lithium hexafluorohafnate (P-31m), neutral interstitial hydrogen (H_i), 27-atom host supercell | r²SCAN | net magnetic moment of the simulation cell (spin only): 1 Bohr magnetons
LiNbO3-type MgTiO3 (R3c), Sc substituting for Ti, 1 in 8 | TASK | net magnetic moment of the simulation cell (spin only): 1 Bohr magnetons | maximum site-projected spin moment: 0.126 Bohr magnetons